## α-cristobalite SiO2(101) with 4.9 Cl per nm², reaction Cl* + SiMe3(NMe2) → NMe2* + SiMe3Cl (SiMe3(NMe2) = (dimethylamino)trimethylsilane), 1.63 nm² cell
r2SCAN+rVV10 results
d(N–Si) of the new bond in the product: 1.68 Å